Simulation summary

When the Cu-Zn-Ga compound Cu2Zn2Ga (#12) is calculated with r²SCAN, the Im ε_inter at ħω = 3 eV is 8.9 and the Im ε_inter at ħω = 5 eV is 6.9. When La2Y3Pt4 (P21/c) is calculated with r²SCAN, the theoretical electronic band gap Eg with SOC included is 0.00 eV. When CsRbSiTe3 (#12) is calculated with r²SCAN+rVV10, the pressure derivative of the band gap is -40.1 meV/GPa, the theoretical band gap volume deformation potential is 0.49 eV, the theoretical hydrostatic deformation potential of the lowest direct gap (dE/d ln V) is 0.23 eV and the bulk modulus (K) is 12.3 GPa. We ran r²SCAN+rVV10 shifted to the HSE06 gap on the platinum titanium sulfide PtTiS4 (#10) and found that its nb(589 nm) is 2.49, its refractive index n for 589 nm light polarised at 42° to the c axis is 3.58 and its refractive index at 589 nm for light polarized at 41° to a is 3.75. We ran r²SCAN on the Co-Ni-Pd compound CoNi4Pd3 (#139) and found that its volume-normalized absorption cross section of a small nanosphere in water (400–700 nm) is 16 μm²/μm³ and its volume-normalized absorption cross section of a small nanosphere in water (700–1350 nm) is 2.9 μm²/μm³. We ran r²SCAN on V3Fe (P4/mmm) and found that its number of 3d electrons per vanadium atom in filled states is 4.0, its vanadium 3d band centre (filled states only, Fermi level at zero) is -1.59 eV, its number of 3d electrons per iron atom in filled states is 6.8 and its iron 3d band centre (filled states only, Fermi level at zero) is -2.40 eV. We ran r²SCAN+rVV10 on Sb(SeO3)2 (R3) and found that its lightness in the CIE L*a*b* color space is 47, its CIE 1976 a* coordinate is -2, its CIELAB b* is -7 and its C*ab is 8. We ran r²SCAN shifted to the HSE06 gap on TlS2IO8 (C2/m) and found that its 589 nm index of refraction with vibration direction approximately normal to (100) is 1.63, its nb(589 nm) is 1.94 and its refractive index n for 589 nm light polarised at 5° to the c axis is 1.97. When the yttrium cobalt silicide YCoSi3 (#107) is calculated with r²SCAN, the electronic DOS at the Fermi energy is 0.28 per eV per atom. Measurements on AgCl (cerargyrite, Fm-3m) find a density of 5.556 g/cm³. When TlI-type AgCl (#63) is calculated with r²SCAN (remark: elastically unstable), the density is 5.83 g cm⁻³. When the Sc-Ru-Sn compound ScRu4Sn3 (#139) is calculated with r²SCAN, the ΔHf is -0.4 eV per atom. When Cu2PdGeS4 (I-42m) is calculated with r²SCAN, the reflection dip wavelength λ_dip is 670 nm and the dip reflectance is 12 %.